Simulation summary

Sr2Pd4CuSn3 in P-4m2 by r2SCAN -> density of states at the Fermi energy 0.47 per eV per atom
YZrRuIr in P4mm by r2SCAN -> intraband plasma frequency 3.52 eV, r.m.s. Fermi speed 5.90 ×10⁵ m/s, electrical resistivity times electron MFP 25.7 ×10⁻¹⁶ Ω m², smallest principal plasma frequency 3.45 eV, ω_p,max 3.65 eV, ρλ product along the best axis 24.9 ×10⁻¹⁶ Ω m²
Ta4GeC2S in P-6m2 by r2SCAN -> orbital-resolved DOS at E_F for Ta 5d (eV⁻¹ per Ta atom) 0.58, orbital-resolved DOS at E_F for Ge 4s (eV⁻¹ per Ge atom) 0.020, orbital-resolved DOS at E_F for Ge 4p (eV⁻¹ per Ge atom) 0.27, orbital-resolved DOS at E_F for C 2p (eV⁻¹ per C atom) 0.083, orbital-resolved DOS at E_F for S 3p (eV⁻¹ per S atom) 0.12
Na4In3RuO8 in R-3m by r²SCAN shifted to the HSE06 gap -> theoretical absorption onset energy minus bandgap 0.37 eV, absorption threshold for vertical transitions at α = 10 μm⁻¹ 4.65 eV, direct-transition absorption coefficient α(589 nm) 0.28 per μm, ideal solar cell efficiency for a 0.5 μm thick absorber with direct absorption only 8.7 %
Co2CuGe in I4/mmm by r²SCAN + SOC -> Co orbital moment for magnetization along the c axis 0.071 Bohr magnetons, orbital contribution to the Co magnetic moment with spins oriented along the a axis 0.050 Bohr magnetons
Ba2Cu2TeSeF2 in P4mm by r2SCAN -> mean atomic volume 21.8 Å³/atom
Rb8HBr3Cl4 in R-3m by r²SCAN+rVV10 -> basal-plane hole effective mass 26 m_e
CuFeAtO6 in P42nm by r²SCAN+U -> orbital-resolved DOS at E_F for Cu 3d (eV⁻¹ per Cu atom) 0.13, orbital-resolved DOS at E_F for Fe 3d (eV⁻¹ per Fe atom) 0.11, orbital-resolved DOS at E_F for At 6p (eV⁻¹ per At atom) 0.011, orbital-resolved DOS at E_F for O 2p (eV⁻¹ per O atom) 0.19
BaAg2GeTe3S in P1 by r²SCAN+rVV10 -> C24 0.5 GPa, C25 0.8 GPa, C26 -10.2 GPa, C34 -0.9 GPa, C35 6.1 GPa, C36 3.5 GPa
Fr2S3 in Cmc21 by r²SCAN+rVV10 shifted to the HSE06 gap -> refractive index n_a at 589 nm 2.26, n (E ∥ b, λ = 589 nm) 1.97, refractive index n in the crystallographic c direction at λ = 589 nm 2.04
ZnSn2Se4 in C2, tin-119 Mössbauer spectra by r²SCAN+rVV10 -> average Mössbauer isomer shift (IS) referenced to CaSnO3 or SnO2 2.58 mm/s
KNbO3 in Pm-3m by r2SCAN -> effective mass of electrons 0.46 m_e
Ti5NbIn4 in P4/mmm by r²SCAN + SOC -> Nb orbital moment for magnetization along the c axis -0.003 Bohr magnetons, orbital contribution to the Nb magnetic moment with spins oriented along the a axis -0.002 Bohr magnetons
SbP2O6F in C2/c by r2SCAN -> F-site V_zz 14.2 ×10²¹ V/m², electric field gradient asymmetry η at the fluorine nucleus 0.02
Sc3Ni6Ga2 in Im-3m by r2SCAN -> K_0 124 GPa
Ag2InGaS4 in I-4 by GW (G0W0@r²SCAN) -> renormalisation factor Z at the valence-band maximum 0.76, QP renormalization factor Z_CBM 0.80
CrMnRhSi in F-43m by r2SCAN -> Cr atomic magnetic moment μ(Cr) -2.03 Bohr magnetons, Mn atomic magnetic moment μ(Mn) 3.58 Bohr magnetons, Rh atomic magnetic moment μ(Rh) 0.41 Bohr magnetons, Si atomic magnetic moment μ(Si) 0.07 Bohr magnetons
MgAlON in Pca21 by r²SCAN shifted to the HSE06 gap -> refractive index n_a at 589 nm 1.85, n (E ∥ b, λ = 589 nm) 1.84, refractive index n in the crystallographic c direction at λ = 589 nm 1.88
Nb3BP in Cmcm by r2SCAN -> ρλ figure of merit along the worst transport axis 15.5 ×10⁻¹⁶ Ω m²
CeAgGe in P63mc by r2SCAN -> Ag-site V_zz 12.3 ×10²¹ V/m², electric field gradient asymmetry η at the silver nucleus 0.01, Ge-site V_zz 0.71 ×10²¹ V/m², electric field gradient asymmetry η at the germanium nucleus 0.06, absolute value of the nuclear quadrupole coupling constant of germanium 3.39 MHz, highest nuclear quadrupole resonance frequency of germanium 0.564 MHz
W5Mo7 in C2/m by r2SCAN -> density of states at the Fermi energy 0.44 per eV per atom
BaGeF6 in Fm-3m by r2SCAN -> energy spacing of the two uppermost valence bands 0.00 eV
La7Ir3 in P63mc by r2SCAN -> per-atom electron population of the occupied La(5d) states 2.2, centre of gravity of the occupied La 5d states with respect to the Fermi energy -1.76 eV, per-atom electron population of the occupied La(4f) states 0.2, centre of gravity of the occupied La 4f states with respect to the Fermi energy -1.83 eV, per-atom electron population of the occupied Ir(5d) states 8.0, centre of gravity of the occupied Ir 5d states with respect to the Fermi energy -2.61 eV
Y3Rh2AuIn3 in P-62m by r2SCAN (remark: metallic, and in good metals electrons carry most of the heat) -> B/G 3.77, longitudinal sound velocity 3.98 km/s, transverse speed of sound 1.76 km/s, average sound velocity 1.99 km/s, characteristic Debye temperature Θ 212 K, lower limit of lattice thermal conductivity 0.54 W/(m K)